HSE06 on r²SCAN+rVV10 geometries gives a Pca2_1 HfO2 (010) slab in vacuum (6 cation layers) (polar axis c, with 2 HCl taken up on each face per 26 Å² cell) (remark: not checked against measurements) a specific surface energy (mean of both faces, relative to the crystal and free HCl at 0 K) of -0.14 J/m^2, an energy with respect to the bulk monoclinic (P21/c) phase and isolated HCl at 0 K of 34.3 meV per cation, a bulk energy of the parent phase with respect to monoclinic P21/c bulk of 72.4 meV per cation and a reaction energy per HCl taken up by the bare film (negative if exothermic) of -1.698 eV.

r²SCAN on r²SCAN+rVV10 geometries gives a free-standing (100) film of 7 cation layers cut from antipolar orthorhombic (Pbca) ZrO2 (indexed on a 10.1 × 5.3 × 5.1 Å cell, bare) (remark: not checked against measurements) a specific surface energy (mean of both faces) of 1.92 J/m^2, a relative energy ΔE referenced to monoclinic P21/c bulk of 498.4 meV per cation, a bulk energy of the parent phase with respect to monoclinic P21/c bulk of 39.8 meV per cation and a vacuum-level difference ΔE_vac between the two sides (absolute value) of 0.12 eV.

r²SCAN+rVV10 predicts that a freestanding (112)-oriented tetragonal Hf0.5Zr0.5O2 (P42/nmc) thin film with a thickness of 8 cation layers (indexed on a 3.6 × 3.6 × 5.2 Å cell, Hf and Zr in alternate planes, with 1 × (3 O replaced by 2 N) on each face per 37 Å² cell) (remark: not checked against measurements; it may have no barrier to the lower form; only metastable) has a specific surface energy (mean of both faces, relative to the crystal and free NH3 and H2O at 0 K) of 3.92 J/m^2, an E_rel w.r.t. bulk monoclinic P21/c, NH3(g) and H2O(g) at 0 K of 1215.7 meV per cation, an excess energy over the most stable geometry identified for the same slab of 44 meV per cation and a vacuum-level difference ΔE_vac between the two sides (absolute value) of 0.08 eV.

one-shot HSE06 on r²SCAN+rVV10 orbitals and geometries predicts that a free-standing rutile (P42/mnm) TiO2(100) slab with 6 cation layers (2×2 cell, with 8 H2O taken up on each face per 54 Å² cell) (remark: the same calculation in r2SCAN+rVV10 missed its lab check) has a specific surface energy (mean of both faces, relative to the crystal and free H2O at 0 K) of -0.77 J/m^2 and a reaction energy per H2O taken up by the bare film (negative if exothermic) of -0.641 eV.